Simulation summary

Task: estimate the PET-OMat-S (machine-learned potential) result for a (100) slab of VBaN3 (space group No. 63) (film thickness 8.5 Å) (remark: doubtful: the cells may differ in a second way, such as a distortion that only some of them made, so their differences needn't come from the stated change).
Answer: surface energy 1.09 J/m2

Q: What does HSE give for a (11-20) slab of hexagonal close-packed elemental tin (film thickness 6.7 Å) (remark: doubtful: it includes the strain energy of another functional's geometry)?
A: The surface energy is 0.22 J/m2.
As measured, Sn (I41/amd) has a mean surface energy of 0.685 J/m² (in Sn vapour, wire stretching).

Task: estimate the HISS result for a (11-20) slab of strontium fluorotitanate (SrTiF6) (space group No. 166) (film thickness 10.7 Å) (remark: doubtful: it includes the strain energy of another functional's geometry).
Answer: surface energy 0.14 J/m2

Q: What does HSE give for a (100) slab of Al9TaTi2 (space group No. 12) (film thickness 20.5 Å) (remark: doubtful: it includes the strain energy of another functional's geometry)?
A: The surface energy is 1.69 J/m2.